Computed values

SnAu2Cu2Sc [Imm2] was studied in LDA (VWN) (remark: doubtful: it includes the strain energy of another functional's geometry), where its mixing enthalpy with respect to F-43m ScCu4Sn and F-43m ScAu4Sn equals -46.12 meV atom⁻¹. SnAu3CuSc [R3m] was studied in r²SCAN (remark: doubtful: the cell and its end members may not have kept one structure), where its mixing enthalpy with respect to F-43m ScCu4Sn and F-43m ScAu4Sn equals -32.42 meV atom⁻¹.